{"compound": "FeAsS", "space_group": "P2₁/c", "method": "DFT-HSE06", "remark": "doubtful: the step to a band edge, which was taken from another method's bands, may not hold here", "calculated energy band gap [eV]": 1.45, "observed": "band gap = 0.78 eV"}
{"compound": "cubic perovskite BaZrO₃", "system": "(110) biaxial strain, ε = +2.4%", "method": "DFT-PBE", "calculated energy band gap [eV]": 2.89, "observed": "unstrained BaZrO3 (cubic perovskite, Pm-3m): band gap = 5.3 eV"}
{"compound": "TaGaP", "space_group": "P6̄2m", "system": "under uniaxial strain of +1.5% in the [0001] direction", "method": "DFT-PBEsol", "calculated energy band gap [eV]": 0.00}
{"compound": "4H-GeC", "space_group": "P63mc", "system": "-1% biaxial strain in the (0001) plane", "method": "GW (G0W0 from PBE)", "calculated energy band gap [eV]": 2.79}